HSE06 on r²SCAN geometries gives an ordered alloy with Y substituting for 1 of 4 Al atoms in aluminum nitride in #186 (wurtzite structure, neutral Al3YN4 cell of symmetry P3m1, Y fills whole (0001) planes, in tension along [0001], other stresses relaxed) (remark: the cell distorts with no load, and only one orientation of that was followed; a plane has slipped, so the cell is no longer wurtzite; on a coarse k-mesh that may miss the band edges) a bandgap between the highest occupied and lowest unoccupied states at the maximum of the r2SCAN stress–strain curve (zero if the guest species contributes free carriers) of 3.47 eV.